Ba2F2GeTe2 (P-4m2) by r²SCAN => a-axis length 4.500 angstrom, lattice constant c 10.15 angstrom
Mg4Pt2GaGe (P-6m2) by GGA-PBEsol => density of electronic states g(E) within roughly 0.2 eV on either side of the Fermi level 0.165 states/eV per atom, modulus of rigidity (Hill average) 58.43 GPa, Young's modulus (Voigt–Reuss–Hill average) 145.9 GPa, elastic stiffness constant C11 205.6 GPa, elastic stiffness constant C12 95.56 GPa, elastic stiffness constant C13 31.10 GPa
Sc3Se2S2 (C2/m), (110) surface, 3.5 Å film by r²SCAN => average nearest-neighbor distance ⟨dNN⟩ 2.490 angstrom, extent of the slab's atomic coordinates along the surface normal 2.771 angstrom, minimum atomic pair distance r_min 2.454 angstrom
GeTaV (P4/nmm), neutral Ge vacancy, relative to the pure elements, supercell of 24 atoms by BEEF-vdW (remark: doubtful: it includes the strain energy of another functional's geometry) => energy of formation 2.8 eV
AlPt6Zn8 (R-3), neutral interstitial C atom, cell size N_atoms = 30 by r²SCAN => largest displacement of a host atom 0.702 angstrom
Sr2Al2O5 (Ima2) by HSE => atomic volume 12 Å^3/atom
(0 0 1) scheelite-type NaO4Re surface, 5.8-Å-thick slab by r²SCAN => average nearest-neighbor distance ⟨dNN⟩ 1.855 angstrom, extent of the slab's atomic coordinates along the surface normal 4.900 angstrom, minimum atomic pair distance r_min 1.728 angstrom
Bi2HgSn2 (P-1) by GGA-PBEsol => atomic volume 28 Å^3/atom
SnGeSeTe (Pm), sheet, 1 layer by rev-vdW-DF2 => energy of cleavage 0.5 J m⁻²
bronze-phase O2Ti, P dopant on an O site (site 2 of 4), substituted fraction x = 1/24 by r2SCAN+D3(BJ)-ATM => total spin magnetic moment of the cell 1 μB, largest on-site spin moment 0.374 μB
InNZr2, (11-20) slab, about 10 Å thick, orientation given in the ordered crystal's axes, with aluminum in place of the outermost indium by HSE => electron work function 3.2 eV
Ag2Cr2SiS6 (C2/m) by WC (remark: not the ground state; doubtful: the gap is so narrow that the bands may be inverted) => electron effective mass m* 0.50 mₑ
IrCoAl2, (110) film, about 10 Å thick by vdW-DF2 => magnetization M 0.0 μ_B/atom
S3TeZr5 (Cm) by PET-OMat-S (machine-learned potential) => bulk modulus B0 80 GPa
(0 0 1) CrF6La surface (Fm-3m), 8.4-Å-thick slab by PBEsol+U => magnetization M 0.4 μ_B/atom
(0 0 1) GeSc3Te2 surface (Fddd), 12.0-Å-thick slab by GGA-PBEsol => electron work function 3.8 eV
double perovskite CoMoO6Sr2 (I4/m), Ca dopant on a Sr site, substituted fraction x = 1/6 by r²SCAN (remark: not the ground state) => ΔE_sub 0.3 eV
(0 1 0) Br2H2O2PbSr surface (Cm), 4.0-Å-thick slab by sX-LDA => ionization potential 6.5 eV
(10-11) Ag5Cu4 surface (P-3m1), 9.5-Å-thick slab by EAM (force field) => E_surf 1.0 J m⁻²
V (Im-3m), Pt at a substitutional site, doped with 6.25% platinum by r²SCAN => a-axis length 2.984 angstrom, mean dopant-site bond length (CN = 8) 2.624 angstrom, per-atom volume change ΔV/V0 0.041 %
Hf4Fe (I4/m), (100) surface, 3.8 Å film by HISS (remark: doubtful: it includes the strain energy of another functional's geometry) => E_surf 1.9 J m⁻²
H6PNO4 (I-42d), Si substituting for P, 1 in 4 by DD-RSH-CAM => total spin magnetic moment of the cell 1 μB
VHfNbC3 (P3m1), neutral Hf vacancy, 24-atom cell by HSE => density of electronic states g(E) within roughly 0.4 eV on either side of the Fermi level 0.269 states/eV per atom
BaNiP3Pt (P2_1/c) by PET-OMat-S (machine-learned potential) => polycrystalline transverse sound velocity 2.373 km/s, Debye temperature (elastic) 282.9 K
InAlPAs (I212121), Sn substituting for Al, 1 in 8 by MACE-MPA-0 (machine-learned potential) => ΔE_sub 1.3 eV
Al7Cu (P1), neutral Al vacancy (next to 10 Al and 2 Cu), 32-atom cell, Al-rich growth conditions by DFT-LDA (remark: doubtful: it includes the strain energy of another functional's geometry) => energy of formation 0.8 eV
BiCaRh (Pnma) by r²SCAN => theoretical bandgap energy 0.0 eV
(1 1 0) S2Sn surface (I-42d), 10.1-Å-thick slab by optB88-vdW => ionization potential 6.7 eV; vs experimental value: S2Sn (P-3m1): ionisation energy 6.44 eV (single crystal, 300 K, slight surface contamination, possible band bending, XPS)
Pd2Sn (Pnma) by r²SCAN => density of electronic states g(E) within roughly 0.4 eV on either side of the Fermi level 0.335 states/eV per atom
B20 NiSi (P213), Rh substituting for Si, 1 in 16 by r²SCAN => density of electronic states g(E) within roughly 0.4 eV on either side of the Fermi level 0.315 states/eV per atom
(1 0 0) Ga4LaSc2 surface (Immm), 8.1-Å-thick slab by vdW-DF-C09 (remark: doubtful: it includes the strain energy of another functional's geometry) => E_surf 1.5 J m⁻²
AgAu7Cd2 (Cm) by PET-MAD-S 1.6 (machine-learned potential) => atomic volume 18 Å^3/atom